DFT results

r2SCAN run on LuThSi₂ (C2/c, No. 15) finished: bulk elastic modulus = 96 GPa
r2SCAN run on TaNbN₂ (P6̄, No. 174) finished: E_form = -1.35 eV per atom
an optimally tuned hybrid (PBE-based) run on ZnO (Pm-3n) finished: tuned percentage of short-range HF exchange = 27.8 %, second central moment of the Wannier function used in the tuning procedure = 0.99 Å²
r2SCAN run on GdCu₈Mg₃InSi₃Te₄Se₁₂ (Pm, No. 6) finished: ρ = 5.20 g/cc, energy above the convex hull of competing phases = 85 meV/atom, energy of cohesion = 3.61 eV per atom
r2SCAN run on Ca5La2O8 (Immm) finished: calculated electronic band gap = 3.09 eV
HSE06 run on HfB₄O₈ (C2/c, No. 15) finished: average volume per atom = 8.1 A^3/atom
r2SCAN run on Ag₃AsSe₄ (Pmn2₁, No. 31) finished: ρ = 5.86 g/cc, energy above the convex hull of competing phases = 24 meV/atom, energy of cohesion = 2.81 eV per atom
r2SCAN run on Fe₅CoGe₆ (P2/m, No. 10) finished: shear modulus μ = 73 GPa, elastic modulus (E) = 183 GPa
r2SCAN run on WO3 (R3) finished: ρ = 5.67 g/cc, energy of cohesion = 6.41 eV per atom; vs experimental value: WO3 (P21/c): cohesive energy = 2439.8 kJ/mol (standard enthalpy of atomisation at 298 K); WO3 (α): density = 7.29 g/cm³ (theoretical (fully dense) density)
r2SCAN run on ZnTa₂O₆ (zinc tantalate) (P3̄, No. 147) finished: ρ = 8.34 g/cc, energy above the convex hull of competing phases = 94 meV/atom, energy of cohesion = 6.53 eV per atom
r2SCAN run on NbCoAl (Pnma) finished: E_form = -0.37 eV per atom
r2SCAN run on InAlO₂ (R3̄m, No. 166) finished: bulk elastic modulus = 168 GPa
r²SCAN+rVV10 run on As₂S₃ (arsenic(III) sulfide) (Ia3̄, No. 206) finished: ρ = 3.37 g/cc, energy above the convex hull of competing phases = 93 meV/atom, energy of cohesion = 3.15 eV per atom; vs experimental value: As2S3 (orpiment, P21/c): density = 3.459 g/cm³; As2S3 (phase not stated): cohesive energy = 3.32 eV per atom (heats of formation)
PBE0 run on MnSc₁₄HfO₂₄ (P1̄, No. 2) finished: calculated electronic band gap = 4.74 eV
r²SCAN+rVV10 run on (103)-oriented NdAgCl₄ surface (I4₁/a, No. 88) (remark: perhaps lowered by a distortion) finished: surface formation energy = 0.36 J/m²
r2SCAN run on Tl₂WO₄ (thallium(I) tungstate) (P3̄m1, No. 164), (0001) face finished: ionization potential = 5.78 eV
r2SCAN run on (101)-oriented NiPtGe₂ surface (Pmn2₁, No. 31), ISPIN = 1 finished: surface formation energy = 1.13 J/m²
the study of a defect (r²SCAN, against HSE06's band edges) run on Al₂WO₆ (P321, No. 150), Fᵢ finished: defect formation enthalpy at mid-gap EF under the growth conditions most favourable to the defect = 3.90 eV, formation energy of interstitial F at mid-gap, referenced to elemental F = 0.94 eV
r2SCAN run on NiIrP6 (Pmmn) finished: ρ = 5.80 g/cc, energy above the convex hull of competing phases = 27 meV/atom, energy of cohesion = 4.52 eV per atom, D(EF) = 0.29 per eV per atom
r2SCAN run on (112̄0)-oriented ThMo₆S₈ surface (R3̄, No. 148) finished: r²SCAN adsorption energy of CO = -1.30 eV
r2SCAN run on Rb2NiAs2 (Cmcm) finished: average volume per atom = 29.0 A^3/atom
the study of adsorption in HSE06+D4 (starting from r²SCAN+rVV10's structures) run on (100)-oriented Ag₂HgSnTe₂Se₂ surface (C2, No. 5) finished: energy change on sulfur adsorption using the HSE06 hybrid functional with Grimme's D4 dispersion = 0.87 eV
r²SCAN+U run on Sr₂ZnNiO₅ (P6̄2m, No. 189) (remark: the crystal is unstable) finished: O₂ release energy = -4.32 eV per molecule
r2SCAN run on RbKCu2Te2 (Cm) finished: bulk elastic modulus = 22 GPa